| formula | space group | case | method | result |
|---|---|---|---|---|
| HfGeO4 | I4_1/a, #88 | - | r2SCAN meta-GGA | phonon thermal conductivity κ_ph in the direction where it is highest, from the Boltzmann equation with r2SCAN at 300 K 13.82 W m-1 K-1 |
| Cu2SiTe3 | Cc, #9 | - | r²SCAN+rVV10 | phonon thermal conductivity κ_ph in the direction where it is highest, from the Boltzmann equation with r2SCAN at 300 K 7.20 W m-1 K-1 |
| Ag2Al2Te3S | C2 | - | r²SCAN+rVV10 | phonon thermal conductivity κ_ph in the direction where it is highest, from the Boltzmann equation with r2SCAN at 300 K 1.06 W m-1 K-1 |
| Hg2BeTe3 | Cmc21 | - | r²SCAN+rVV10 | phonon thermal conductivity κ_ph in the direction where it is highest, from the Boltzmann equation with r2SCAN at 300 K 0.78 W m-1 K-1; Δκ_L/κ_L from natural to isotopically pure composition (r2SCAN+vdW, 300 K) 0.2 % |
| Ti3SnO8 | P2 | - | r2SCAN meta-GGA | phonon thermal conductivity κ_ph in the direction where it is highest, from the Boltzmann equation with r2SCAN at 300 K 9.53 W m-1 K-1 |
| B4C | Cm | - | r2SCAN meta-GGA | phonon thermal conductivity κ_ph in the direction where it is highest, from the Boltzmann equation with r2SCAN at 300 K 167.76 W m-1 K-1 |
| K2Mg3SiP4 | Ibam | temperature: 300 | r2SCAN meta-GGA | phonon thermal conductivity κ_ph in the direction where it is highest, from the Boltzmann equation with r2SCAN at 300 K 2.96 W m-1 K-1; r2SCAN-BTE orientationally averaged lattice thermal conductivity at 300 K in the isotopically pure limit 2.17 W m-1 K-1; four-phonon contribution to the total scattering rate of heat-carrying phonons at 300 K (BTE, r2SCAN) 19.6 %; mean free path above which phonons carry half of the heat at 300 K (Boltzmann transport, r²SCAN) 6.3 nm; r2SCAN-BTE κ_l ∥ a at 300 K 2.96 W m-1 K-1; lattice thermal conductivity along the b axis at 300 K (BTE, r2SCAN) 2.53 W m-1 K-1 |
| Sn3SiO8 | Immm, #71 | - | r2SCAN meta-GGA | phonon thermal conductivity κ_ph in the direction where it is highest, from the Boltzmann equation with r2SCAN at 300 K 22.56 W m-1 K-1 |
| ZnBeO2 | I-42d, #122 | - | r2SCAN meta-GGA | phonon thermal conductivity κ_ph in the direction where it is highest, from the Boltzmann equation with r2SCAN at 300 K 28.30 W m-1 K-1 |
| In2TeSe4 | I4/m, #87 | - | r²SCAN+rVV10 | phonon thermal conductivity κ_ph in the direction where it is highest, from the Boltzmann equation with r2SCAN at 300 K 3.94 W m-1 K-1 |
| LuZn3GaO6 | R3m, #160 | - | r2SCAN meta-GGA | phonon thermal conductivity κ_ph in the direction where it is highest, from the Boltzmann equation with r2SCAN at 300 K 23.38 W m-1 K-1; κ_L(isotopically pure)/κ_L(natural) − 1 (r2SCAN, 300 K) 3.05 % |
| MgZnSeS | P3m1, #156 | - | r²SCAN+rVV10 | phonon thermal conductivity κ_ph in the direction where it is highest, from the Boltzmann equation with r2SCAN at 300 K 18.90 W m-1 K-1 |
| CuAu-ordered AgInSe2 | - | - | r2SCAN meta-GGA | phonon thermal conductivity κ_ph in the direction where it is highest, from the Boltzmann equation with r2SCAN at 300 K 1.32 W m-1 K-1 |
| Cu2SiSe2S | Cmc2_1, #36 | - | r2SCAN meta-GGA | phonon thermal conductivity κ_ph in the direction where it is highest, from the Boltzmann equation with r2SCAN at 300 K 4.71 W m-1 K-1 |
| Sr4BiAsO | I4mm, #107 | - | r²SCAN+rVV10 | phonon thermal conductivity κ_ph in the direction where it is highest, from the Boltzmann equation with r2SCAN at 300 K 2.08 W m-1 K-1 |
| Cd6PtO8 | Fm-3m, #225 | - | r2SCAN meta-GGA | phonon thermal conductivity κ_ph in the direction where it is highest, from the Boltzmann equation with r2SCAN at 300 K 5.29 W m-1 K-1 |
| AgMg2AlTe4 | I-42m, #121 | - | r²SCAN+rVV10 | phonon thermal conductivity κ_ph in the direction where it is highest, from the Boltzmann equation with r2SCAN at 300 K 2.72 W m-1 K-1 |
| SrMg2N2 | P-3m1, #164 | temperature: 300 | r2SCAN meta-GGA | phonon thermal conductivity κ_ph in the direction where it is highest, from the Boltzmann equation with r2SCAN at 300 K 12.09 W m-1 K-1; r2SCAN-BTE orientationally averaged lattice thermal conductivity at 300 K in the isotopically pure limit 10.90 W m-1 K-1; four-phonon contribution to the total scattering rate of heat-carrying phonons at 300 K (BTE, r2SCAN) 6.3 %; mean free path above which phonons carry half of the heat at 300 K (Boltzmann transport, r²SCAN) 46.0 nm; r2SCAN-BTE κ_l ∥ a at 300 K 12.09 W m-1 K-1; lattice thermal conductivity along the b axis at 300 K (BTE, r2SCAN) 12.09 W m-1 K-1 |
| Cd3BeTe4 | P-43m, #215 | temperature: 300 | r2SCAN meta-GGA | phonon thermal conductivity κ_ph in the direction where it is highest, from the Boltzmann equation with r2SCAN at 300 K 4.69 W m-1 K-1; r2SCAN-BTE orientationally averaged lattice thermal conductivity at 300 K in the isotopically pure limit 4.80 W m-1 K-1; four-phonon contribution to the total scattering rate of heat-carrying phonons at 300 K (BTE, r2SCAN) 21.1 %; mean free path above which phonons carry half of the heat at 300 K (Boltzmann transport, r²SCAN) 77.1 nm; r2SCAN-BTE κ_l ∥ a at 300 K 4.69 W m-1 K-1; lattice thermal conductivity along the b axis at 300 K (BTE, r2SCAN) 4.69 W m-1 K-1 |
| ScIn3N4 | Cm, #8 | - | r2SCAN meta-GGA | phonon thermal conductivity κ_ph in the direction where it is highest, from the Boltzmann equation with r2SCAN at 300 K 63.32 W m-1 K-1 |
| layered perovskite Ca3Ti2O7 | - | - | r2SCAN meta-GGA | phonon thermal conductivity κ_ph in the direction where it is highest, from the Boltzmann equation with r2SCAN at 300 K 3.56 W m-1 K-1 |
| Mg2Ge2As3P | C2, #5 | - | r2SCAN meta-GGA | phonon thermal conductivity κ_ph in the direction where it is highest, from the Boltzmann equation with r2SCAN at 300 K 15.38 W m-1 K-1 |
| double perovskite Sr2MgWO6 | I4/m, #87 | - | r2SCAN meta-GGA | phonon thermal conductivity κ_ph in the direction where it is highest, from the Boltzmann equation with r2SCAN at 300 K 3.10 W m-1 K-1 |
| spinel Mg2GeO4 | - | - | r2SCAN meta-GGA | phonon thermal conductivity κ_ph in the direction where it is highest, from the Boltzmann equation with r2SCAN at 300 K 34.30 W m-1 K-1 |